Computed values

Formula & Case & Theory & Remark & 0 K dissociation energy [eV] \\
\hline
SeI⁺ formation from gaseous SeHI⁺ by neutral loss of H & - & ωB97M-V//ωB97X-D3(BJ) & not checked against measurements & 2.83 \\
SiHI$_{2}$ + H⁺ dissociation channel of the isolated, rearranged SiH$_{2}$I$_{2}$⁺ ion & - & ωB97M-V//ωB97X-D3(BJ) & not checked against measurements & 7.85 \\
the gas-phase dissociation HfCp2F⁻ → HfCp2⁻ + F & - & ωB97M-V//ωB97X-D3(BJ) & not checked against measurements & 6.91 \\
gas-phase dissociation GaMe2Cl⁻ → GaMe2 + Cl⁻ & - & ωB97M-V//ωB97X-D3(BJ) & not checked against measurements & 1.53 \\
the gas-phase dissociation La(NH2)3⁺ → La(NH2)2 + NH2⁺ & - & ωB97M-V//ωB97X-D3(BJ) & not checked against measurements & 7.59 \\
TeCl⁺ + NCO dissociation channel of isolated TeCl(NCO)⁺ & - & ωB97M-V//ωB97X-D3(BJ) & not checked against measurements & 2.66 \\
gas-phase dissociation Ge(OH)(OtBu)⁺ → Ge(OtBu)⁺ + OH & - & ωB97M-V//ωB97X-D3(BJ) & not checked against measurements & 1.59 \\
SbOF$_{2}$⁻(g) → SbF$_{2}$⁻(g) + O(g) & - & ωB97M-V//ωB97X-D3(BJ) & not checked against measurements & 5.56 \\
gas-phase dissociation Ta(OEt)2⁺ → Ta(OEt)⁺ + OEt & - & ωB97M-V//ωB97X-D3(BJ) & not checked against measurements; a ground state's spin is unsure; spin-contaminated; a structure keeps a stray imaginary mode & 5.42 \\
gas-phase Sb⁻ formation from Sb(OH)⁻ by OH elimination & - & ωB97M-V//ωB97X-D3(BJ) & not checked against measurements & 3.07 \\
the gas-phase dissociation Hf(NEt2)3⁺ (rearranged) → Hf(NEt2)2 + NEt2⁺ (rearranged) & - & ωB97M-V//ωB97X-D3(BJ) & not checked against measurements & 4.36 \\
gas-phase dissociation Si(OH)(OEt)3⁺ → Si(OEt)3⁺ + OH & - & ωB97M-V//ωB97X-D3(BJ) & not checked against measurements & 2.21 \\
gas-phase reaction In(PH$_{3}$)⁺ → In + PH$_{3}$⁺ & - & ωB97M-V//ωB97X-D3(BJ) & not checked against measurements & 4.69 \\
gas-phase dissociation SnH(vinyl)⁻ → Sn(vinyl) + H⁻ & - & ωB97M-V//ωB97X-D3(BJ) & not checked against measurements & 2.92 \\
gas-phase dissociation GeCl3(dmae)⁺ (rearranged) → GeCl2(dmae)⁺ + Cl & dmae: 2-dimethylaminoethoxo & ωB97M-V//ωB97X-D3(BJ) & not checked against measurements & 1.62 \\
AlH(NH$_{2}$)⁺ + NH$_{2}$ dissociation channel of isolated AlH(NH$_{2}$)$_{2}$⁺ & - & ωB97M-V//ωB97X-D3(BJ) & not checked against measurements & 2.20 \\
gas-phase dissociation GaMe2Ph⁺ → GaMe2 + Ph⁺ & - & ωB97M-V//ωB97X-D3(BJ) & not checked against measurements & 3.32 \\
ScCl$_{2}$⁺ formation from gaseous ScCl$_{2}$I⁺ by neutral loss of I & - & ωB97M-V//ωB97X-D3(BJ) & not checked against measurements & 1.04 \\
gas-phase dissociation (CF3)2CHOH⁻ (rearranged) → CF3CH(CF2)OH + F⁻ & parent molecule: hexafluoroisopropanol & ωB97M-V//ωB97X-D3(BJ) & not checked against measurements & 2.18 \\
MoCl$_{4}$(NH$_{2}$) + Cl⁺ dissociation channel of the isolated, rearranged MoCl$_{5}$(NH$_{2}$)⁺ ion & - & ωB97M-V//ωB97X-D3(BJ) & not checked against measurements & 5.39 \\
MoF$_{3}$Cl$_{2}$⁻(g) → MoF$_{3}$Cl⁻(g) + Cl(g) & - & ωB97M-V//ωB97X-D3(BJ) & not checked against measurements & 3.60 \\
gas-phase dissociation SnH3(OiPr)⁻ → SnH2(OiPr)⁻ + H & - & ωB97M-V//ωB97X-D3(BJ) & not checked against measurements & 0.93 \\
the gas-phase dissociation HfCpBr2⁻ → HfCpBr⁻ + Br & - & ωB97M-V//ωB97X-D3(BJ) & not checked against measurements; a ground state's spin is unsure & 4.61 \\
the gas-phase dissociation NH2OH⁺ → H2NO + H⁺ & parent molecule: hydroxylamine & ωB97M-V//ωB97X-D3(BJ) & not checked against measurements & 7.54 \\